Computed values

We ran HSE06 with r²SCAN's spin-orbit shift on a bilayer with MoS₂ on top of GeH and found that its computed band gap of the bottom layer is 1.95 eV and its computed band gap of the top layer is 2.07 eV.
When the Si₁₋ₓGeₓ (x = 0.40625)/Ge heterojunction, coherently strained to (001)-oriented Si₀.₅Ge₀.₅ is calculated with HSE06 with spin–orbit coupling, the CBM of the second layer relative to the first layer is 0.338 eV, the VBM of the first layer relative to the second layer is -0.581 eV, the computed band gap of the first layer is 0.924 eV and the computed band gap of the second layer is 0.681 eV.
When Fm-3m Th(100) on P63/mmc Na3As(0001) is calculated with r²SCAN+rVV10 (remark: this method failed a lab check: work of separation), the work of separation is 0.589 J/m2.
When a film of TiO₂(101) (I4₁/amd) on Al₆Ge₅(101̄1) (R3̄c) is calculated with r²SCAN+rVV10, the shortest nearest-neighbor distance across the interface is 1.76 Å and the interface dipole potential is 0.787 eV.
When a FeCo(110) (Pm3̄m) contact on Ca₃SnO(110) (Pm3̄m) is calculated with r²SCAN+rVV10 with HSE06 band edges (remark: this method failed a lab check: a barrier's change between two metals on one substrate), the n-type SBH is 0.711 eV and the p-type SBH is -0.470 eV.
We ran r²SCAN+rVV10 with HSE06 band edges on a Hf₅Ge₃(101̄0) (P6₃/mcm) contact on CdTe(110) (F4̄3m) (remark: this method failed a lab check: a barrier's change between two metals on one substrate) and found that its n-type SBH is -0.0155 eV and its p-type SBH is 1.31 eV.
We ran r²SCAN+rVV10 with HSE06 band edges on GeS(001) (Pnma) on a CuGaS₂(110) (I4̄2d) substrate and found that its VBM of the film relative to the substrate is 0.197 eV and its CBM of the film relative to the substrate is -0.298 eV.
When a film of BP(110) (F4̄3m) on TaRuSb(110) (F4̄3m), fit 2 is calculated with r²SCAN+rVV10, the work of separation is 2.39 J/m2, the shortest nearest-neighbor distance across the interface is 2.30 Å and the interface dipole potential is 1.29 eV.
We ran r²SCAN+rVV10 on the (0 0 1) facet of In₅P₃S₃ [Cm, monoclinic] (remark: may be polar) and found that its specific surface energy is 0.8 J/m2.
When Pm-3m KZnF3(100) on Pm-3m BaSnO3(110), fit 3 is calculated with r²SCAN+rVV10, the work of separation is 1.53 J/m2, the shortest nearest-neighbor distance across the interface is 1.80 Å and the interface dipole potential is -0.553 eV.
We ran r²SCAN+rVV10 on a film of Ge₄As₂Te₇(0001) (R3̄m) on SrGd₂O₄(001) (Pnma) and found that its work of separation is 0.472 J/m2, its shortest nearest-neighbor distance across the interface is 2.83 Å and its interface dipole potential is 0.132 eV.
When BN(100) (F4̄3m) on a Ba₂ZrO₄(001) (I4/mmm) substrate is calculated with r²SCAN+rVV10 with HSE06 band edges, the VBM of the film relative to the substrate is 1.42 eV and the CBM of the film relative to the substrate is 2.61 eV.
We ran HSE06 with r²SCAN's spin-orbit shift on In2Se3-oct on WSi2N4 and found that its computed band gap of the bottom layer is 2.73 eV and its computed band gap of the top layer is 1.50 eV.
We ran r²SCAN+rVV10 on a film of Al₅C₃N(0001) (P6₃/mmc) on ZrSiO₄(100) (I4₁/amd) and found that its work of separation is 1.02 J/m2, its shortest nearest-neighbor distance across the interface is 1.88 Å and its interface dipole potential is 0.280 eV.
We ran r²SCAN+rVV10 on a film of Ta₂N(101̄0) (P3̄1m) on Co(110) (Fm3̄m) and found that its work of separation is 3.99 J/m2, its shortest nearest-neighbor distance across the interface is 1.93 Å and its junction contact potential is -0.325 eV.
We ran r2SCAN on a Rh₂Ge/Si(111) Schottky contact and found that its specific interfacial energy is -0.705 J/m2.